DFT results

Compound, Space group, System, Method, Longest distance from Si to its first shell of neighbours [Å], Strain normal to the (001) plane [%]
CoNi2Si6, Immm, -1% isotropic strain within the (001) plane, DFT (PBEsol), 2.326, 0.734
Sn2Si7C, P1, -1.2% isotropic strain within the (001) plane, r2SCAN meta-GGA, 2.573, 0.600